Simulation summary

crystal, space group, method, remark, mixing energy relative to Tl2SiSe3 and Rb2SiSe3 in the P-1 structure [meV per atom]
Rb3TlSi2Se6, P1, SG4, doubtful: it includes the strain energy of another functional's geometry, -4.739